Computed values

compound & space group & method & root-mean-square Fermi speed ⟨v_F²⟩^(1/2) [10⁵ m/s] & plasma energy along the a direction [eV] & unscreened plasma frequency along b [eV] & unscreened plasma frequency along c [eV] \\
\hline
Ta3Ni2Si & Fd-3m & DFT-r2SCAN & 1.42 & 1.55 & 1.55 & 1.55 \\
Al3FeNb2 & P63/mmc & DFT-r2SCAN & 3.10 & 2.40 & 2.40 & 2.36 \\
Ni4W2Ta3 & P4/mmm & DFT-r2SCAN & 4.41 & 4.46 & 4.46 & 1.92 \\
Ni5Pa & P6/mmm & DFT-r2SCAN & 2.20 & 2.91 & 2.91 & 3.71 \\
Al3FeTa2 & P63/mmc & DFT-r2SCAN & 3.32 & 2.57 & 2.57 & 2.66 \\
CoScSb & F-43m & DFT-r2SCAN & 2.56 & 3.05 & 3.05 & 3.05 \\
D022 tantalum trialuminide & - & DFT-r2SCAN & 3.47 & 1.88 & 1.88 & 1.95 \\
Al3Rh2La & Cmcm & DFT-r2SCAN & 4.69 & 3.59 & 3.99 & 3.61 \\